Simulation summary

formula & symmetry & case & theory & remark & surface energy [J/m²] \\
\hline
tetragonal Cu₂Pd₅Hf & I4/mmm & (100) slab, 4.0 Å film & PBEsol & - & 1.95 \\
rhombohedral AgYSSe & R3̄m & (101̄1) slab, 11.2 Å film & rev-vdW-DF2 & doubtful: it includes the strain energy of another functional's geometry & 0.89 \\